Simulation summary

Task: estimate the PBEsol on rescaled r2SCAN geometries result for an unsupported nanowire of diameter 2.1 nm with its axis along [100], made of cubic AlPt in P2$_{1}$3, cubic (116 atoms per repeat, as Al58Pt58).
Answer: density of states at the Fermi level 0.356 states/(eV atom)

Q: What does LDA on PBEsol geometries give for Cl randomly substituted for Mo in cubic Mo in Im-3m, cubic (12.0 per 100 lattice sites) (remark: many defects may have changed form on relaxing)?
A: The density of states at the Fermi level is 0.66 states/(eV atom).

Task: estimate the PBEsol result for the amorphous phase of Ni$_{5}$Al$_{3}$ (melt-quenched, begun with parallel moments) (remark: a learned potential made the glass).
Answer: density of states at the Fermi level 0.60 states/(eV atom) and energy above the Cmmm crystal 0.173 eV/atom

Task: estimate the PBEsol result for Zr randomly substituted for Ti in orthorhombic TiSi$_{2}$ in Fddd, orthorhombic (6.2 per 100 lattice sites, or 19% of the Ti sites).
Answer: density of states at the Fermi level 0.38 states/(eV atom)

Task: estimate the r²SCAN result for a substrate-free layer, 1.12 nm thick, parallel to the (110) plane of cubic HfN in Fm-3m, cubic (7 atomic layers) (remark: magnetic here, unlike the bulk, perhaps spuriously).
Answer: density of states at the Fermi level 0.318 states/(eV atom)

Task: estimate the RPBE on rescaled r2SCAN geometries result for a free-standing 1.02 nm diameter [010] nanowire of TiSi in Pnma (20 atoms per repeat, as Ti10Si10).
Answer: density of states at the Fermi level 0.696 states/(eV atom)

Task: estimate the PBEsol result for the amorphous phase of Ta$_{60}$Al$_{15}$C$_{25}$ (melt-quenched) (remark: a learned potential made the glass).
Answer: density of states at the Fermi level 0.50 states/(eV atom)

Q: What does r²SCAN give for a free-standing 0.48 nm thick (110) film of ZrSi2 in Cmcm (8 atomic layers, both faces Si-terminated and cut 0.37 Å above the next Si layer) (remark: partly reconstructed from the ideal cut)?
A: The density of states at the Fermi level is 0.294 states/(eV atom).

Task: estimate the r²SCAN result for a substrate-free layer, 0.64 nm thick, parallel to the (111) plane of cubic TaN in Fm-3m, cubic (5 atomic layers, both faces Ta-terminated).
Answer: density of states at the Fermi level 0.383 states/(eV atom)

Task: estimate the PBEsol result for Zn randomly substituted for Co in cubic CoSi$_{2}$ in Fm-3m, cubic (5.8 per 100 lattice sites, or 17% of the Co sites).
Answer: density of states at the Fermi level 0.21 states/(eV atom)

Q: What does RPBE on rescaled r2SCAN geometries give for a substrate-free layer, 1.11 nm thick, parallel to the (001) plane of orthorhombic NiSi in Pnma, orthorhombic (16 atomic layers, both faces Si-terminated and cut 0.59 Å above the next Ni layer, with 5.9 H atoms/nm² adsorbed in an ordered layer on the top face)?
A: The density of states at the Fermi level (per atom of the conductor) is 0.422 states/(eV atom).

Task: estimate the PBEsol on rescaled r2SCAN geometries result for an unsupported nanowire of diameter 0.47 nm with its axis along [100], made of cubic OsSi in Pm-3m, cubic (4 atoms per repeat, as Os2Si2) (remark: run without spin, though it may be magnetic).
Answer: density of states at the Fermi level 0.821 states/(eV atom)

Task: estimate the RPBE on rescaled r2SCAN geometries result for an unsupported nanowire of diameter 0.57 nm with its axis along [100], made of tetragonal W$_{2}$N in I4$_{1}$/amd, tetragonal (9 atoms per repeat, as W6N3) (remark: partly reconstructed from the ideal cut).
Answer: density of states at the Fermi level 0.211 states/(eV atom)

Task: estimate the PBEsol result for randomly placed Cu atoms on Rh sites in Rh in Fm-3m (2.9 per 100 lattice sites).
Answer: density of states at the Fermi level 1.2 states/(eV atom)

Task: estimate the PBEsol on rescaled r2SCAN geometries result for a substrate-free layer, 1.3 nm thick, parallel to the (110) plane of cubic ScAl$_{3}$ in Pm-3m, cubic (9 atomic layers, both faces Al-terminated, with 4.2 F atoms/nm² adsorbed in an ordered layer on the top face).
Answer: density of states at the Fermi level (per atom of the conductor) 0.430 states/(eV atom)

Task: estimate the LDA on PBEsol geometries result for F randomly substituted for Rh in cubic AlRh in Pm-3m, cubic (11.8 per 100 lattice sites, or 24% of the Rh sites) (remark: the lattice partly rebuilt itself on relaxing).
Answer: density of states at the Fermi level 0.24 states/(eV atom)